Relaxed structures from a DFT study of interstitial O at the threading edge (a-type) dislocation in AlN (P63mc)

They can include metastable forms and reference structures, such as a clean host or a free molecule. Learned potentials proposed many of the starting structures, and made any amorphous part.

The defect in the dipole's cell (Al340N340O), relaxed in r2SCAN:
681
Lattice="26.4386 0 -0.0002 1.6211 26.9622 -0.0001 0 0 9.9566" pbc="T T T"
Al 23.694 13.553 0.002
Al 22.221 16.167 0.004
Al 25.101 16.368 0.008
Al 1.548 16.654 0.002
Al 21.053 19.065 0.02
Al 26.33 19.296 0.015
Al 2.857 19.498 0.003
Al 24.017 21.785 0.033
Al 27.348 22.053 0.004
Al 23.553 18.937 0.059
N 20.224 21.921 1.732
N 8.991 9.064 1.82
N 18.896 0.211 1.887
N 22.167 0.165 1.896
N 25.461 0.247 1.898
N 2.349 0.412 1.897
N 15.581 0.38 1.89
N 5.675 0.586 1.897
N 12.263 0.57 1.891
N 8.971 0.663 1.895
N 20.554 2.831 1.891
N 23.79 2.833 1.894
N 0.621 2.926 1.896
N 17.305 2.916 1.89
N 3.937 3.092 1.897
N 14.005 3.089 1.893
N 7.299 3.3 1.899
N 10.652 3.303 1.897
N 18.997 5.528 1.89
N 22.179 5.482 1.89
N 25.367 5.518 1.893
N 2.152 5.637 1.898
N 15.79 5.653 1.894
N 5.446 5.852 1.905
N 12.507 5.872 1.902
N 8.985 6.25 1.93
N 20.659 8.192 1.884
N 23.724 8.18 1.886
N 17.617 8.299 1.882
N 26.78 8.267 1.887
N 3.341 8.453 1.883
N 14.633 8.488 1.878
N 6.22 8.741 1.858
N 11.766 8.766 1.854
N 22.2 10.879 1.879
N 25.188 10.927 1.882
N 19.221 10.967 1.877
N 1.696 11.111 1.883
N 16.286 11.167 1.877
N 4.599 11.364 1.875
N 13.384 11.398 1.869
N 7.493 11.62 1.858
N 10.488 11.631 1.856
N 20.734 13.614 1.872
N 23.686 13.576 1.877
N 17.831 13.85 1.875
N 26.603 13.767 1.885
N 3.07 14.017 1.883
N 14.916 14.066 1.872
N 5.996 14.235 1.874
N 8.991 14.315 1.868
N 11.987 14.256 1.868
N 22.222 16.207 1.863
N 25.091 16.401 1.887
N 19.37 16.519 1.871
N 1.537 16.676 1.891
N 16.454 16.743 1.871
N 4.479 16.877 1.883
N 13.503 16.91 1.87
N 7.478 16.984 1.877
N 10.501 16.994 1.873
N 23.558 19.035 1.928
N 20.99 19.16 1.872
N 26.345 19.317 1.898
N 18.094 19.402 1.86
N 2.865 19.508 1.89
N 5.905 19.629 1.885
N 15.105 19.556 1.865
N 8.981 19.679 1.88
N 12.058 19.654 1.874
N 23.981 21.797 1.948
N 27.34 22.031 1.914
N 16.958 22.125 1.878
N 4.159 22.203 1.897
N 7.369 22.306 1.89
N 10.557 22.329 1.884
N 13.743 22.267 1.88
N 22.144 24.451 1.892
N 25.482 24.519 1.905
N 18.774 24.64 1.894
N 2.388 24.706 1.901
N 15.466 24.827 1.882
N 5.693 24.871 1.895
N 12.202 24.949 1.887
N 8.957 24.963 1.891
Al 22.373 20.576 2.36
Al 18.568 21.167 2.397
Al 20.423 23.662 2.4
Al 18.915 2.019 2.467
Al 22.17 1.973 2.471
Al 25.44 2.048 2.474
Al 2.309 2.205 2.476
Al 15.623 2.18 2.468
Al 5.647 2.389 2.475
Al 12.297 2.377 2.47
Al 8.975 2.478 2.472
Al 20.577 4.629 2.474
Al 23.779 4.631 2.476
Al 0.564 4.72 2.479
Al 17.368 4.715 2.473
Al 3.837 4.88 2.481
Al 14.109 4.882 2.475
Al 7.194 5.09 2.5
Al 10.755 5.098 2.495
Al 19.103 7.324 2.479
Al 22.188 7.277 2.48
Al 25.28 7.312 2.483
Al 1.911 7.428 2.485
Al 16.052 7.447 2.48
Al 4.911 7.619 2.486
Al 13.069 7.638 2.481
Al 7.742 7.926 2.49
Al 10.253 7.942 2.491
Al 20.686 9.981 2.481
Al 23.707 9.968 2.484
Al 17.694 10.095 2.479
Al 26.715 10.059 2.485
Al 3.232 10.25 2.482
Al 14.755 10.289 2.475
Al 6.132 10.518 2.475
Al 11.857 10.542 2.472
Al 8.994 10.763 2.471
Al 22.2 12.654 2.483
Al 25.193 12.705 2.487
Al 19.222 12.751 2.479
Al 1.689 12.905 2.484
Al 16.307 12.968 2.473
Al 4.598 13.152 2.48
Al 13.395 13.188 2.472
Al 7.512 13.371 2.478
Al 10.476 13.382 2.475
Al 23.702 15.332 2.492
Al 20.717 15.378 2.481
Al 17.843 15.65 2.47
Al 26.61 15.552 2.49
Al 3.069 15.811 2.485
Al 14.929 15.862 2.469
Al 6.006 16.009 2.481
Al 11.981 16.031 2.473
Al 8.992 16.085 2.476
Al 22.226 17.927 2.486
Al 25.034 18.17 2.506
Al 19.468 18.321 2.463
Al 1.447 18.47 2.491
Al 16.551 18.541 2.46
Al 4.419 18.662 2.483
Al 13.556 18.696 2.466
Al 7.456 18.766 2.476
Al 10.514 18.776 2.471
Al 25.762 21.046 2.475
Al 2.59 21.278 2.477
Al 15.307 21.337 2.452
Al 5.794 21.41 2.474
Al 12.132 21.439 2.464
Al 8.969 21.464 2.47
Al 23.832 23.608 2.468
Al 27.204 23.816 2.476
Al 17.076 23.916 2.451
Al 4.079 23.989 2.475
Al 7.344 24.095 2.472
Al 10.575 24.12 2.467
Al 13.805 24.059 2.46
Al 22.143 26.278 2.461
Al 25.449 26.33 2.471
Al 18.828 26.437 2.463
Al 2.341 26.498 2.475
Al 15.507 26.626 2.462
Al 5.665 26.665 2.473
Al 8.957 26.764 2.47
Al 12.22 26.751 2.466
N 7.71 7.838 4.343
N 10.283 7.847 4.342
N 8.995 10.733 4.329
N 22.221 17.891 4.342
N 19.464 18.278 4.349
N 18.913 2.039 4.38
N 22.171 1.993 4.382
N 25.442 2.073 4.384
N 2.312 2.235 4.386
N 15.623 2.202 4.38
N 5.652 2.417 4.389
N 12.293 2.402 4.385
N 8.976 2.501 4.387
N 20.579 4.641 4.378
N 23.779 4.645 4.38
N 0.561 4.737 4.382
N 17.372 4.728 4.378
N 3.833 4.902 4.386
N 14.115 4.9 4.383
N 7.213 5.125 4.393
N 10.742 5.127 4.391
N 19.108 7.321 4.371
N 22.188 7.278 4.373
N 25.276 7.313 4.374
N 1.898 7.421 4.372
N 16.067 7.436 4.368
N 4.88 7.595 4.365
N 13.101 7.61 4.361
N 20.684 9.972 4.369
N 23.709 9.96 4.371
N 26.721 10.046 4.372
N 17.688 10.078 4.366
N 3.238 10.231 4.37
N 14.75 10.267 4.364
N 6.137 10.489 4.357
N 11.854 10.511 4.353
N 22.199 12.641 4.367
N 19.208 12.731 4.364
N 25.204 12.689 4.371
N 1.705 12.884 4.373
N 16.292 12.944 4.364
N 4.612 13.131 4.367
N 13.381 13.165 4.36
N 7.521 13.351 4.354
N 10.469 13.361 4.351
N 23.709 15.311 4.366
N 20.706 15.352 4.358
N 26.623 15.53 4.376
N 17.831 15.623 4.36
N 3.079 15.792 4.375
N 14.918 15.841 4.36
N 6.013 15.995 4.367
N 11.974 16.016 4.359
N 8.992 16.074 4.361
N 25.035 18.135 4.379
N 1.437 18.453 4.383
N 16.555 18.524 4.354
N 4.415 18.654 4.377
N 13.556 18.688 4.362
N 7.454 18.763 4.371
N 10.513 18.773 4.366
N 22.151 20.754 4.412
N 25.725 21.05 4.414
N 18.592 21.164 4.358
N 2.574 21.287 4.395
N 15.319 21.341 4.363
N 5.788 21.42 4.383
N 12.136 21.446 4.37
N 8.968 21.473 4.376
N 23.827 23.637 4.401
N 20.441 23.685 4.35
N 27.199 23.841 4.394
N 17.078 23.935 4.365
N 4.078 24.012 4.388
N 7.344 24.115 4.382
N 10.575 24.137 4.377
N 13.807 24.076 4.372
N 22.142 26.301 4.382
N 25.451 26.356 4.388
N 2.343 26.528 4.388
N 18.83 26.456 4.375
N 15.505 26.65 4.376
N 5.669 26.693 4.386
N 8.959 26.787 4.383
N 12.219 26.773 4.379
Al 10.652 3.327 4.949
Al 5.434 5.861 4.941
Al 12.522 5.877 4.936
Al 8.987 6.307 4.86
Al 8.993 9.005 4.941
Al 18.121 19.378 4.945
Al 20.345 21.886 4.904
Al 16.975 22.139 4.925
Al 13.749 22.277 4.95
Al 22.139 24.478 4.945
Al 18.785 24.643 4.93
Al 15.467 24.846 4.949
Al 18.892 0.235 4.954
Al 22.168 0.189 4.956
Al 25.465 0.277 4.963
Al 2.352 0.443 4.963
Al 15.581 0.401 4.95
Al 5.678 0.611 4.96
Al 12.262 0.592 4.952
Al 8.971 0.683 4.955
Al 20.554 2.849 4.958
Al 17.305 2.937 4.955
Al 23.792 2.854 4.961
Al 0.622 2.951 4.962
Al 3.937 3.119 4.959
Al 14.006 3.111 4.953
Al 7.3 3.328 4.951
Al 19.002 5.537 4.959
Al 22.179 5.493 4.962
Al 25.364 5.53 4.962
Al 2.143 5.649 4.958
Al 15.801 5.661 4.953
Al 20.659 8.189 4.966
Al 23.724 8.178 4.968
Al 17.62 8.29 4.964
Al 26.778 8.262 4.969
Al 3.336 8.439 4.968
Al 14.64 8.47 4.962
Al 6.224 8.706 4.957
Al 11.762 8.728 4.954
Al 22.199 10.869 4.972
Al 25.195 10.915 4.974
Al 19.213 10.952 4.968
Al 1.707 11.093 4.972
Al 16.276 11.146 4.963
Al 4.613 11.341 4.967
Al 13.372 11.374 4.96
Al 7.506 11.59 4.962
Al 10.478 11.601 4.96
Al 20.723 13.595 4.973
Al 23.691 13.559 4.98
Al 26.618 13.746 4.977
Al 17.816 13.826 4.963
Al 3.087 13.995 4.972
Al 14.902 14.043 4.96
Al 6.011 14.214 4.968
Al 11.974 14.235 4.962
Al 8.992 14.299 4.963
Al 22.216 16.185 4.98
Al 25.098 16.366 4.991
Al 19.36 16.488 4.967
Al 1.545 16.654 4.98
Al 16.448 16.721 4.957
Al 4.486 16.861 4.974
Al 13.496 16.894 4.961
Al 7.481 16.974 4.968
Al 10.498 16.984 4.963
Al 23.531 18.928 5.021
Al 21.004 19.083 5.003
Al 26.315 19.292 4.999
Al 2.85 19.497 4.982
Al 15.116 19.546 4.956
Al 5.9 19.626 4.972
Al 8.981 19.679 4.965
Al 12.061 19.651 4.96
Al 23.954 21.835 4.992
Al 27.327 22.051 4.976
Al 4.153 22.219 4.971
Al 7.368 22.319 4.965
Al 10.559 22.339 4.959
Al 25.483 24.55 4.971
Al 2.388 24.734 4.968
Al 5.694 24.895 4.965
Al 8.958 24.982 4.96
Al 12.202 24.966 4.955
N 6.219 8.741 6.836
N 11.765 8.766 6.832
N 8.991 9.064 6.798
N 13.383 11.398 6.847
N 7.493 11.62 6.836
N 10.487 11.63 6.834
N 20.733 13.615 6.85
N 14.915 14.064 6.85
N 8.99 14.315 6.846
N 11.986 14.255 6.846
N 22.222 16.21 6.835
N 16.448 16.735 6.846
N 13.501 16.908 6.848
N 20.981 19.155 6.85
N 18.069 19.384 6.83
N 15.096 19.556 6.846
N 20.03 22.004 6.843
N 16.906 22.139 6.83
N 18.76 24.661 6.843
N 18.894 0.211 6.871
N 22.168 0.164 6.871
N 25.461 0.247 6.877
N 2.349 0.412 6.875
N 15.574 0.387 6.863
N 5.675 0.586 6.875
N 12.26 0.573 6.869
N 8.97 0.664 6.873
N 20.554 2.83 6.869
N 23.79 2.833 6.872
N 0.621 2.926 6.874
N 17.305 2.917 6.869
N 3.937 3.092 6.875
N 14.003 3.091 6.87
N 7.299 3.301 6.877
N 10.651 3.304 6.875
N 18.997 5.528 6.868
N 22.179 5.482 6.869
N 25.367 5.518 6.871
N 2.152 5.637 6.876
N 15.79 5.653 6.873
N 5.446 5.853 6.883
N 12.506 5.872 6.881
N 8.985 6.25 6.908
N 20.659 8.192 6.862
N 23.724 8.18 6.864
N 17.617 8.299 6.86
N 26.78 8.267 6.865
N 3.341 8.453 6.861
N 14.633 8.487 6.856
N 22.2 10.879 6.858
N 25.188 10.927 6.86
N 19.221 10.967 6.855
N 1.696 11.112 6.861
N 16.286 11.166 6.855
N 4.599 11.364 6.854
N 23.686 13.578 6.855
N 17.829 13.848 6.854
N 26.603 13.768 6.863
N 3.069 14.017 6.862
N 5.996 14.235 6.852
N 25.09 16.401 6.867
N 19.363 16.517 6.857
N 1.537 16.675 6.869
N 4.479 16.877 6.861
N 7.477 16.984 6.855
N 10.5 16.994 6.851
N 23.563 19.033 6.854
N 26.349 19.319 6.877
N 2.867 19.508 6.867
N 5.905 19.629 6.863
N 8.98 19.679 6.858
N 12.054 19.654 6.852
N 24.008 21.79 6.897
N 27.351 22.036 6.879
N 4.162 22.204 6.873
N 7.369 22.306 6.867
N 10.553 22.33 6.861
N 13.728 22.271 6.853
N 22.126 24.446 6.869
N 25.478 24.517 6.888
N 2.389 24.707 6.878
N 15.459 24.833 6.86
N 5.693 24.871 6.873
N 8.956 24.964 6.869
N 12.199 24.951 6.865
Al 18.916 2.021 7.447
Al 22.17 1.974 7.449
Al 15.62 2.185 7.446
Al 12.296 2.38 7.447
Al 8.975 2.479 7.45
Al 11.857 10.541 7.45
Al 8.993 10.763 7.45
Al 13.393 13.186 7.45
Al 14.924 15.857 7.448
Al 19.465 18.327 7.445
Al 16.534 18.526 7.44
Al 13.548 18.694 7.445
Al 10.511 18.775 7.45
Al 18.386 21.135 7.411
Al 15.274 21.341 7.428
Al 12.123 21.44 7.441
Al 8.967 21.464 7.448
Al 20.385 23.786 7.438
Al 17.064 23.926 7.424
Al 7.344 24.096 7.45
Al 10.573 24.121 7.445
Al 13.8 24.062 7.437
Al 22.148 26.284 7.44
Al 18.812 26.453 7.434
Al 15.503 26.631 7.439
Al 8.956 26.764 7.448
Al 12.219 26.753 7.444
Al 25.44 2.048 7.453
Al 2.31 2.205 7.454
Al 5.647 2.389 7.453
Al 20.578 4.629 7.453
Al 23.779 4.631 7.455
Al 0.564 4.72 7.457
Al 17.368 4.716 7.452
Al 3.837 4.88 7.459
Al 14.108 4.884 7.454
Al 7.193 5.091 7.478
Al 10.753 5.099 7.473
Al 19.103 7.324 7.457
Al 22.188 7.277 7.458
Al 25.28 7.312 7.461
Al 1.911 7.428 7.463
Al 16.052 7.447 7.458
Al 4.911 7.619 7.464
Al 13.069 7.639 7.46
Al 7.742 7.926 7.468
Al 10.253 7.942 7.469
Al 20.686 9.982 7.459
Al 23.707 9.968 7.462
Al 17.694 10.095 7.457
Al 26.715 10.059 7.463
Al 3.231 10.25 7.46
Al 14.754 10.289 7.453
Al 6.132 10.517 7.454
Al 22.2 12.655 7.461
Al 25.192 12.706 7.465
Al 19.222 12.751 7.457
Al 1.689 12.905 7.463
Al 16.306 12.967 7.452
Al 4.598 13.152 7.458
Al 7.512 13.371 7.456
Al 10.475 13.381 7.453
Al 23.7 15.334 7.472
Al 20.717 15.38 7.46
Al 17.839 15.647 7.451
Al 26.611 15.552 7.471
Al 3.069 15.81 7.464
Al 6.006 16.009 7.459
Al 11.979 16.03 7.451
Al 8.991 16.085 7.455
Al 22.214 17.932 7.457
Al 25.037 18.172 7.484
Al 1.451 18.469 7.471
Al 4.42 18.662 7.461
Al 7.455 18.765 7.455
Al 22.554 20.561 7.546
Al 25.796 21.055 7.455
Al 2.596 21.279 7.454
Al 5.795 21.411 7.452
Al 23.828 23.596 7.459
Al 27.207 23.817 7.456
Al 4.08 23.989 7.453
Al 25.449 26.329 7.451
Al 2.342 26.499 7.453
Al 5.665 26.665 7.451
O 21.038 21.639 7.921
N 19.108 7.322 9.349
N 16.067 7.436 9.346
N 4.88 7.595 9.343
N 13.101 7.612 9.34
N 7.71 7.838 9.321
N 10.283 7.848 9.32
N 20.683 9.971 9.347
N 23.71 9.959 9.35
N 26.722 10.045 9.35
N 17.688 10.078 9.344
N 3.238 10.23 9.348
N 14.75 10.268 9.343
N 6.137 10.489 9.335
N 11.854 10.512 9.331
N 8.995 10.733 9.307
N 22.199 12.638 9.346
N 19.207 12.729 9.342
N 25.206 12.685 9.349
N 16.293 12.946 9.342
N 4.613 13.13 9.346
N 13.382 13.165 9.338
N 7.521 13.351 9.332
N 10.469 13.361 9.329
N 20.704 15.345 9.337
N 23.716 15.3 9.345
N 17.833 15.629 9.34
N 14.918 15.841 9.339
N 6.015 15.995 9.345
N 11.974 16.016 9.337
N 8.992 16.074 9.339
N 22.241 17.853 9.317
N 19.477 18.306 9.335
N 16.553 18.522 9.336
N 13.554 18.687 9.34
N 7.456 18.762 9.35
N 10.512 18.772 9.345
N 18.468 21.171 9.311
N 15.297 21.347 9.343
N 12.13 21.446 9.349
N 20.367 23.833 9.347
N 17.065 23.947 9.345
N 18.914 2.043 9.358
N 22.173 1.995 9.36
N 25.443 2.073 9.363
N 2.312 2.235 9.364
N 15.616 2.213 9.357
N 5.652 2.417 9.367
N 12.291 2.405 9.363
N 8.975 2.502 9.366
N 20.579 4.642 9.356
N 23.779 4.645 9.358
N 0.561 4.737 9.361
N 17.372 4.73 9.357
N 3.833 4.903 9.365
N 14.112 4.903 9.361
N 7.212 5.125 9.371
N 10.74 5.129 9.369
N 22.188 7.278 9.351
N 25.276 7.312 9.352
N 1.898 7.421 9.35
N 1.706 12.883 9.351
N 26.627 15.526 9.355
N 3.081 15.791 9.353
N 25.052 18.132 9.355
N 1.45 18.451 9.361
N 4.42 18.654 9.356
N 25.797 21.063 9.392
N 2.59 21.289 9.373
N 5.792 21.421 9.361
N 8.967 21.473 9.354
N 23.827 23.614 9.383
N 27.207 23.844 9.373
N 4.081 24.014 9.366
N 7.345 24.116 9.36
N 10.574 24.137 9.355
N 13.801 24.079 9.35
N 22.15 26.309 9.359
N 25.451 26.354 9.367
N 2.345 26.53 9.366
N 18.807 26.49 9.352
N 5.669 26.694 9.365
N 15.499 26.658 9.355
N 8.958 26.788 9.361
N 12.217 26.775 9.358
N 22.66 20.517 9.487
Al 8.987 6.307 9.838
Al 20.128 22.028 9.802
Al 18.89 0.238 9.928
Al 22.17 0.192 9.938
Al 25.465 0.276 9.941
Al 2.353 0.443 9.942
Al 15.57 0.418 9.932
Al 5.678 0.612 9.938
Al 12.258 0.596 9.932
Al 8.97 0.684 9.934
Al 20.554 2.85 9.937
Al 17.304 2.939 9.933
Al 23.792 2.855 9.939
Al 0.622 2.951 9.94
Al 3.937 3.119 9.938
Al 14.003 3.116 9.932
Al 7.3 3.328 9.93
Al 10.65 3.328 9.927
Al 19.002 5.537 9.937
Al 22.179 5.493 9.94
Al 25.364 5.53 9.94
Al 2.143 5.649 9.937
Al 15.8 5.662 9.931
Al 5.434 5.861 9.919
Al 12.521 5.879 9.914
Al 20.659 8.189 9.944
Al 23.724 8.178 9.946
Al 17.62 8.29 9.942
Al 26.778 8.261 9.947
Al 3.336 8.438 9.946
Al 14.64 8.47 9.94
Al 6.224 8.706 9.935
Al 11.762 8.729 9.932
Al 8.993 9.005 9.919
Al 19.212 10.951 9.946
Al 1.707 11.093 9.95
Al 16.277 11.147 9.941
Al 4.613 11.341 9.945
Al 13.373 11.374 9.939
Al 7.506 11.59 9.94
Al 10.478 11.601 9.938
Al 17.818 13.829 9.941
Al 14.902 14.043 9.939
Al 6.011 14.214 9.946
Al 11.974 14.235 9.94
Al 8.992 14.299 9.941
Al 19.367 16.496 9.939
Al 16.448 16.721 9.939
Al 13.496 16.893 9.939
Al 7.482 16.974 9.946
Al 10.499 16.984 9.942
Al 18.113 19.385 9.938
Al 15.112 19.548 9.934
Al 8.981 19.679 9.944
Al 12.06 19.651 9.939
Al 16.933 22.152 9.933
Al 7.369 22.319 9.944
Al 10.556 22.34 9.938
Al 13.738 22.28 9.934
Al 22.136 24.486 9.934
Al 25.482 24.544 9.944
Al 2.391 24.736 9.947
Al 18.75 24.7 9.943
Al 5.695 24.896 9.943
Al 15.458 24.855 9.928
Al 8.958 24.983 9.938
Al 12.199 24.969 9.934
Al 22.199 10.867 9.951
Al 25.196 10.913 9.953
Al 20.722 13.591 9.951
Al 26.619 13.744 9.955
Al 3.087 13.995 9.95
Al 4.488 16.861 9.952
Al 5.902 19.627 9.951
Al 4.16 22.22 9.951
